Al substituting for Si at the (101) twin boundary in MnP-type NiSi, substituting for Si 0.3 Å from the boundary plane, one solute atom per 1.01 nm² | DFT (r2SCAN) (remark: not checked against measurements) | E$_{seg}$ relative to a substitutional site in bulk NiSi (negative if bound): 0.23 eV